Computed values

Q: What does HSE06 on r2SCAN geometries give for an In atom (neighbours O at 2.06, 2.07, 2.12, 2.22, 2.37 and 2.42 Å; nearest metal Zn at 2.96 Å; 4.57 Å from the defect) at an O vacancy (charge +1; the missing O was bonded to 3 In and 1 Ga; nearest metals In at 1.7 Å, Ga at 2.0 Å, In at 2.5 Å, In at 2.5 Å and Zn at 3.3 Å) in low-density amorphous InGaZnO4 (5.53 g/cm³) (remark: not checked against measurements; a learned potential made the glass; this method's Ga and In couplings were 30 to 70% too small in two measured radicals; the isotropic part lacks core polarization; this form is never the stable one in HSE06)?
A: The isotropic hyperfine parameter a for In-115 is 62.1 MHz, the principal ¹¹⁵In hyperfine coupling constant of least magnitude is 60.6 MHz, the principal ¹¹⁵In hyperfine coupling constant of intermediate magnitude is 61.1 MHz and the largest-magnitude principal value of the ¹¹⁵In hyperfine tensor is 64.7 MHz.

Task: estimate the transition-state theory on r2SCAN+rVV10 result for the reaction O-H* + MoO2Cl2 → O-MoO2Cl* + HCl at a full inhibitor layer of bis(dimethylamino)dimethylsilane (bound by SiMe2(NMe2)2 + H* → SiC4H12N* + C2H7N; 2.1 per nm²), less one molecule per cell, on amorphous SiO2 with 4.1 OH per nm² (1.45 nm² cell, gas at 10 Pa) (remark: not checked against measurements; a higher saddle may lie on the way; an unconfirmed saddle; one patch of a glass that a learned potential made; the reference layer relaxed to a lower form; the slab has a lower form; with estimated vibrations).
Answer: log10 of the net rate per site in s⁻¹ at 250 °C, ignoring competing reactions -1.1, log10 of the net rate per site in s⁻¹ at 400 °C, ignoring competing reactions -1.0 and log10 of the net rate per site in s⁻¹ at 550 °C, ignoring competing reactions -0.9